Calculated properties

Ti6ZnBi in P-6m2 | WC | electronic DOS in a window of about ±0.4 eV centered on the Fermi energy: 1.248 states/eV per atom
IrNiSe4 in C2/m, 2D sheet, thickness of 3 layers | r2SCAN+D3(BJ) | work function: 5.5 eV
ordered Ga0.2Al0.8As0.4Sb0.6(100) in I-4m2, film thickness 6.3 Å | r2SCAN | EA: 4.9 eV
Fe7Co(100) in I4/mmm, film thickness 9.9 Å | MS0 | magnetic moment per atom: 2.6 μB/atom
Sr2Ag2ZrS5 in C2/m | r2SCAN | mean atomic volume: 23 Å³ per atom
Y6N5F(010) in C2/m, film thickness 5.2 Å | HSE06 | work function: 2.6 eV
Ir5Rh4Co in P4/mmm | PBEsol | mean atomic volume: 13 Å³ per atom
HfZr4Zn3 in P4/mmm, W on the Zr site (next to 4 Hf, 4 Zn and 4 Zr), site fraction 1/16 | PET-OMat-S (machine-learned potential) | substitution energy: 1.3 eV
HfPdCu, (110) thin film, t ≈ 7 Å, outermost Cu atoms replaced with Zn | r2SCAN | electronic DOS in a window of about ±0.2 eV centered on the Fermi energy: 0.573 states/eV per atom
Nb6WMo5(001) in Immm, film thickness 13.6 Å | LDA (remark: doubtful: it includes the strain energy of another functional's geometry) | γ_surf: 3.1 J m-2
BeZnSe2(010) in Pmc21, film thickness 13.2 Å | HSE06 | theoretical E_gap: 3.4 eV
MoPd2(100) in Cmcm, film thickness 8.2 Å | PBEsol | work function: 5.1 eV